Simulation summary

TbInSb2 in P1, triclinic was studied in the learned potential PET-OMat, at its own relaxed structure and not DFT's, where its mean atomic volume of the MLFF-optimized structure equals 31.56 Å^3/atom, its formation energy from a machine learning potential at its own optimized geometries equals -0.496 eV/atom and its machine-learned force field energy above the hull of competing phases at MLFF-optimised geometries equals 132 meV per atom.